First-principles data

- (001)-cut slab of θ-Al<sub>2</sub>O<sub>3</sub> (C2/m) with 6 cationic layers and vacuum on both sides, indexed using lattice parameters 11.8, 2.9 and 5.6 Å, 2×1 simulation cell, 2 H<sub>2</sub>O per 34 Å² added to each of the two surfaces: r²SCAN+rVV10 (remark: not checked against measurements) surface excess stress parallel to the cell edge of length 5.81 Å (positive values indicate tension) -0.99 N/m, transverse surface stress (90° to the 5.81 Å cell axis, tensile > 0) -0.58 N/m, magnitude of the surface shear stress along the 5.81 Å cell edge 0.25 N/m